Calculated properties

HSE06 on r2SCAN+rVV10 geometries run on Ga,Ta co-doped antipolar orthorhombic Pbca Hf0.5Zr0.5O2 with 12.5% Ga and 12.5% Ta on the cation sites, stress-free, Hf12Zr12Ga4Ta4O64 SQS supercell, one configuration (remark: not checked against measurements) finished: calculated band gap (counting any defect levels) = 5.1 eV
HSE06 on r2SCAN+rVV10 geometries run on wurtzite AlN with Mg on 16.7% of the cation sites and Ta on 8.33% of the cation sites, (0001) film at 0% biaxial strain, one quasi-random Al36Mg8Ta4N48 cell, lowest unconstrained path found for polarization reversal in 48 formula units finished: calculated band gap (at the transition state) = 3.0 eV
HSE06 on r2SCAN+rVV10 geometries run on tetragonal (P42/nmc) HfO2 with Y on 6.25% of the cation sites and compensating vacancies on 1.56% of the O sites, clamped to the polar phase's (111) plane at -3% biaxial strain, in its own lowest orientation, one quasi-random Hf30Y2O63 cell (remark: not checked against measurements; the tetragonal cell is distorted, and is tetragonal only on average) finished: calculated band gap (counting any defect levels) = 5.4 eV
HSE06 on r2SCAN+rVV10 geometries run on Pca2₁ ZrO2 with La on 12.5% and Ta on 12.5% of the cation sites, unstressed, one Zr24La4Ta4O64 SQS, +P to −P along the lowest unconstrained path located, 32 f.u. switched (remark: the polar phase is strongly distorted) finished: calculated band gap (at the transition state) = 5.3 eV
HSE06 on r2SCAN+rVV10 geometries run on AlN:Ca,Ta (8.33 and 4.17 cat%, respectively), layered hexagonal structure with the layers fixed flat, stress-free, Al42Ca4Ta2N48 SQS supercell, one configuration (remark: this method missed its lab check) finished: calculated band gap (counting any defect levels) = 2.9 eV
PBEsol run on Ge-substituted ZrO2 (monoclinic, P21/c) with a Ge cation fraction of 6.25%, lattice-matched to the polar phase's (001) plane under -1% biaxial strain, own minimum-energy orientation, cation disorder from a single Zr30Ge2O64 SQS (remark: not checked against measurements) finished: calculated band gap (counting any defect levels) = 3.3 eV
HSE06 on r2SCAN+rVV10 geometries run on rutile TiO2 codoped with 2 La_Ti and 2 Cl_O per 8 f.u., most stable of the configurations tested, unstressed, P1 space group (remark: not checked against measurements; the rutile cell is probably only metastable; the rutile cell is partly reconstructed) finished: calculated band gap = 4.2 eV
LDA run on Sn-substituted Hf0.5Zr0.5O2 (monoclinic, P21/c) with a Sn cation fraction of 6.25%, lattice-matched to the polar phase's (111) plane under 0% biaxial strain, own minimum-energy orientation, cation disorder from a single Hf15Zr15Sn2O64 SQS (remark: not checked against measurements; the monoclinic phase is strongly distorted) finished: calculated band gap (counting any defect levels) = 3.9 eV
HSE06 on r2SCAN+rVV10 geometries run on perovskite CaTiO3 with 5 Zr for Ti in 8 formula units, one quasi-random cell, stress-free, space group P1 (remark: not checked against measurements) finished: calculated band gap = 4.6 eV
r2SCAN+rVV10 run on polar o-Hf0.5Zr0.5O2 with 3.12% of the cations replaced by Be and 1.56% of the O sites left vacant as compensation, (111) thin film under +2% biaxial strain, one quasirandom Zr16Hf15BeO63 supercell (remark: not checked against measurements) finished: calculated band gap (counting any defect levels) = 4.3 eV
HSE06 on r2SCAN+rVV10 geometries run on polar o-ZrO2 with 3.12% of the cations replaced by Cd and 1.56% of the O sites left vacant as compensation, 0 GPa, one Zr31CdO63 quasirandom supercell, spatially uniform +P to −P switching, cross-plane oxygen motion through Pbcm finished: calculated band gap (at the transition state) = 4.3 eV
HSE06 on r2SCAN+rVV10 geometries run on wurtzite GaN with 16.7% B on the cation sublattice, biaxially strained (+3%) (0001) film, single Ga40B8N48 SQS, coherent polarization reversal through the layered hexagonal phase finished: calculated band gap (at the transition state) = 2.6 eV
LDA run on polar o-Hf0.5Zr0.5O2 with 3.12% of the cations replaced by Ca and 1.56% of the O sites left vacant as compensation, (001) thin film under -1% biaxial strain, one quasirandom Zr16Hf15CaO63 supercell (remark: not checked against measurements) finished: calculated band gap (counting any defect levels) = 3.6 eV
HSE06 on r2SCAN+rVV10 geometries run on tetragonal (P42/nmc) Hf0.5Zr0.5O2 with Gd on 12.5% of the cation sites and compensating vacancies on 3.12% of the O sites, clamped to the polar phase's (111) plane at -2% biaxial strain, in its own lowest orientation, one quasi-random Hf14Zr14Gd4O62 cell (remark: not checked against measurements; the tetragonal cell is distorted, and is tetragonal only on average; nearer to cubic than to tetragonal; 4f levels left out) finished: calculated band gap (counting any defect levels) = 5.6 eV
HSE06 on r2SCAN+rVV10 geometries run on magnesium-doped ZrO2, monoclinic P21/c polymorph, 3.12% cation-site substitution, 1.56% of O sites vacant as compensation, lattice-matched to the polar phase's (001) plane under -2% biaxial strain, own minimum-energy orientation, cation disorder from a single Zr31MgO63 SQS (remark: not checked against measurements) finished: calculated band gap (counting any defect levels) = 5.2 eV
HSE06 on r2SCAN+rVV10 geometries run on hexagonal wurtzite GaN having Zn on 6.25% of its cation sites and compensating vacancies on 2.08% of its N sites, unstressed, one Ga45Zn3N47 SQS, +P to −P along the lowest unconstrained path located, 48 f.u. switched finished: calculated band gap (at the transition state) = 1.9 eV
HSE06 on r2SCAN+rVV10 geometries run on Hf-substituted wurtzite Al0.75Sc0.25N (cation-site fraction 6.25%) with compensating cation vacancies (cation-site fraction 2.08%), (0001) thin film under +1% biaxial strain, one quasirandom Al32Sc12Hf3N48 supercell (remark: this method missed its lab check) finished: calculated band gap (counting any defect levels) = 3.7 eV
PBEsol run on Ba-alloyed SrTiO3 perovskite with 3 Ba on the Sr sublattice per 4 formula units, lowest arrangement found, (001) film at -3% biaxial strain, space group P4mm (remark: not checked against measurements; for one orientation of the dopants) finished: calculated band gap = 1.9 eV
HSE06 on r2SCAN+rVV10 geometries run on antiparallel bilayer of ZrS2 on H-MoTe2 in AbA CbA stacking, atomic planes listed from the bottom, A/B/C for anions, layers strained to share one in-plane unit cell (remark: not checked against measurements) finished: calculated band gap = 0.2 eV
HSE06 on r2SCAN+rVV10 geometries run on wurtzite AlN with 33.3% In on the cation sublattice, biaxially strained (-3%) (0001) film, single Al32In16N48 SQS, coherent polarization reversal through the layered hexagonal phase finished: calculated band gap (at the transition state) = 2.3 eV
HSE06 run on polar o-Hf0.5Zr0.5O2 with 12.5% of the cations replaced by Bi and 3.12% of the O sites left vacant as compensation, stress-free, Hf14Zr14Bi4O62 SQS supercell, one configuration (remark: not checked against measurements) finished: calculated band gap (counting any defect levels) = 3.8 eV
HSE06 on r2SCAN+rVV10 geometries run on brookite TiO2:Te (1 Te_Ti in 16 f.u.), P1, zero stress (remark: not checked against measurements; the brookite cell's phonons weren't tested) finished: calculated band gap = 2.5 eV
PBEsol run on polar orthorhombic (Pca21) ZrO2 with Ti on 6.25% of the cation sites, (111) film at -1% biaxial strain, one quasi-random Zr30Ti2O64 cell (remark: not checked against measurements) finished: calculated band gap (counting any defect levels) = 3.1 eV
HSE06 on r2SCAN+rVV10 geometries run on AlN with 12.5% cation-site B doping in the layered-hexagonal (h-BN-type) phase, layers held planar, stress-free, Al42B6N48 SQS supercell, one configuration (remark: this method missed its lab check) finished: calculated band gap (counting any defect levels) = 4.4 eV